Within scalar-relativistic Hartree-Fock, a two-atom system of uncharged B and Os in free space (lowest-lying state found, measured from the free-atom dissociation limit) (remark: not checked against measurements; lacks spin-orbit coupling, which matters here) is found to have an E<sub>int</sub> at R = 1.3 Å of 6.621 eV, an E<sub>int</sub> at R = 1.4 Å of 2.683 eV and an E<sub>int</sub> at R = 1.5 Å of 0.396 eV.
Within scalar-relativistic CCSD(T), a two-atom system of uncharged O and V in free space (lowest-lying state found, measured from the free-atom dissociation limit) (remark: not checked against measurements) is found to have an E<sub>int</sub> at R = 0.4 Å of 801.8 eV, an E<sub>int</sub> at R = 0.45 Å of 586.7 eV, an E<sub>int</sub> at R = 0.5 Å of 426.9 eV, an E<sub>int</sub> at R = 0.6 Å of 224.2 eV, an E<sub>int</sub> at R = 0.7 Å of 118.1 eV and an E<sub>int</sub> at R = 0.8 Å of 63.46 eV.
Within scalar-relativistic PBE0, a two-atom system of uncharged Lu and Bi in free space (lowest-lying state found, measured from the free-atom dissociation limit) (remark: not checked against measurements) is found to have an E<sub>int</sub> at R = 1 Å of 339.8 eV and an E<sub>int</sub> at R = 1.1 Å of 219.7 eV.
Within scalar-relativistic Hartree-Fock, an isolated pair of neutral Zr and Ag atoms (lowest electronic state found, relative to the separate atoms) (remark: not checked against measurements) is found to have an E<sub>int</sub> at R = 0.7 Å of 935.1 eV, an E<sub>int</sub> at R = 0.8 Å of 555.3 eV, an E<sub>int</sub> at R = 0.9 Å of 332.3 eV, an E<sub>int</sub> at R = 1 Å of 204.6 eV, an E<sub>int</sub> at R = 1.1 Å of 129.7 eV and an E<sub>int</sub> at R = 1.2 Å of 84.20 eV.
Within scalar-relativistic LDA, a two-atom system of uncharged Li and Te in free space (lowest-lying state found, measured from the free-atom dissociation limit) (remark: not checked against measurements) is found to have an E<sub>int</sub> at R = 0.1 Å of 10375.4 eV, an E<sub>int</sub> at R = 0.125 Å of 7167.2 eV, an E<sub>int</sub> at R = 0.15 Å of 5236.7 eV, an E<sub>int</sub> at R = 0.2 Å of 3115.7 eV, an E<sub>int</sub> at R = 0.25 Å of 1987.0 eV and an E<sub>int</sub> at R = 0.3 Å of 1317.5 eV.
an isolated pair of neutral Rh and Hf atoms (lowest electronic state found, relative to the separate atoms) was studied in scalar-relativistic r2SCAN (remark: not checked against measurements; lacks spin-orbit coupling, which matters here), where its E<sub>int</sub> at R = 1.8 Å equals -3.101 eV and its E<sub>int</sub> at R = 2 Å equals -4.971 eV.
Within scalar-relativistic r2SCAN, an isolated pair of neutral Ge and Pd atoms (lowest electronic state found, relative to the separate atoms) (remark: not checked against measurements) is found to have an E<sub>int</sub> at R = 0.7 Å of 672.6 eV, an E<sub>int</sub> at R = 0.8 Å of 411.6 eV, an E<sub>int</sub> at R = 0.9 Å of 258.1 eV, an E<sub>int</sub> at R = 1 Å of 162.3 eV, an E<sub>int</sub> at R = 1.1 Å of 100.4 eV and an E<sub>int</sub> at R = 1.2 Å of 60.98 eV.
Within scalar-relativistic MP2, a two-atom system of uncharged Ne and Sb in free space (lowest-lying state found, measured from the free-atom dissociation limit) (remark: not checked against measurements) is found to have an E<sub>int</sub> at R = 0.2 Å of 9266.7 eV, an E<sub>int</sub> at R = 0.25 Å of 5704.2 eV, an E<sub>int</sub> at R = 0.3 Å of 3765.7 eV, an E<sub>int</sub> at R = 0.35 Å of 2628.5 eV, an E<sub>int</sub> at R = 0.4 Å of 1885.7 eV and an E<sub>int</sub> at R = 0.45 Å of 1365.3 eV.
Within scalar-relativistic MP2, a two-atom system of uncharged P and Ta in free space (lowest-lying state found, measured from the free-atom dissociation limit) (remark: not checked against measurements; lacks spin-orbit coupling, which matters here) is found to have an E<sub>int</sub> at R = 1.8 Å of -2.395 eV and an E<sub>int</sub> at R = 2 Å of -4.584 eV.
Within scalar-relativistic PBE0, a two-atom system of uncharged C and Cu in free space (lowest-lying state found, measured from the free-atom dissociation limit) (remark: not checked against measurements) is found to have an E<sub>int</sub> at R = 0.9 Å of 33.92 eV, an E<sub>int</sub> at R = 1 Å of 19.73 eV, an E<sub>int</sub> at R = 1.1 Å of 10.92 eV, an E<sub>int</sub> at R = 1.2 Å of 5.370 eV, an E<sub>int</sub> at R = 1.3 Å of 1.905 eV and an E<sub>int</sub> at R = 1.4 Å of -0.194 eV.
Within scalar-relativistic CCSD(T), a two-atom system of uncharged Ni and Zr in free space (lowest-lying state found, measured from the free-atom dissociation limit) (remark: not checked against measurements) is found to have an E<sub>int</sub> at R = 0.7 Å of 538.4 eV, an E<sub>int</sub> at R = 0.8 Å of 299.2 eV, an E<sub>int</sub> at R = 1.2 Å of 36.68 eV, an E<sub>int</sub> at R = 1.3 Å of 21.10 eV, an E<sub>int</sub> at R = 1.4 Å of 11.46 eV and an E<sub>int</sub> at R = 1.5 Å of 5.568 eV.
Within scalar-relativistic MP2, a two-atom system of uncharged Be and Tl in free space (lowest-lying state found, measured from the free-atom dissociation limit) (remark: not checked against measurements; lacks spin-orbit coupling, which matters here) is found to have an E<sub>int</sub> at R = 2.2 Å of -0.173 eV and an E<sub>int</sub> at R = 2.4 Å of -0.430 eV.
Within scalar-relativistic LDA, a two-atom system of uncharged Ar and Fe in free space (lowest-lying state found, measured from the free-atom dissociation limit) (remark: not checked against measurements) is found to have an E<sub>int</sub> at R = 3 Å of -0.069 eV.
Within scalar-relativistic PBE0, a two-atom system of uncharged Sc and Tl in free space (lowest-lying state found, measured from the free-atom dissociation limit) (remark: not checked against measurements; lacks spin-orbit coupling, which matters here) is found to have an E<sub>int</sub> at R = 1 Å of 181.5 eV, an E<sub>int</sub> at R = 1.1 Å of 120.5 eV, an E<sub>int</sub> at R = 1.2 Å of 81.44 eV, an E<sub>int</sub> at R = 1.3 Å of 55.64 eV, an E<sub>int</sub> at R = 1.4 Å of 38.20 eV and an E<sub>int</sub> at R = 1.5 Å of 26.34 eV.
Within scalar-relativistic PBE0, an isolated pair of neutral Al and Y atoms (lowest electronic state found, relative to the separate atoms) (remark: not checked against measurements) is found to have an E<sub>int</sub> at R = 0.5 Å of 1041.5 eV, an E<sub>int</sub> at R = 0.6 Å of 583.7 eV, an E<sub>int</sub> at R = 0.7 Å of 350.8 eV, an E<sub>int</sub> at R = 0.8 Å of 227.5 eV, an E<sub>int</sub> at R = 0.9 Å of 154.9 eV and an E<sub>int</sub> at R = 1 Å of 106.7 eV.
Within scalar-relativistic PBE0, a two-atom system of uncharged Ne and Ga in free space (lowest-lying state found, measured from the free-atom dissociation limit) (remark: not checked against measurements) is found to have an E<sub>int</sub> at R = 1.6 Å of 3.490 eV, an E<sub>int</sub> at R = 1.8 Å of 1.709 eV, an E<sub>int</sub> at R = 2 Å of 0.863 eV, an E<sub>int</sub> at R = 2.2 Å of 0.435 eV, an E<sub>int</sub> at R = 2.4 Å of 0.213 eV and an E<sub>int</sub> at R = 2.6 Å of 0.099 eV.